crystal & method & density of states at the Fermi level [states/eV per atom] & mean Fermi velocity [10⁵ m/s] \\
\hline
δ-hafnium(III) nitride & PBEsol & 0.305 & 10.97 \\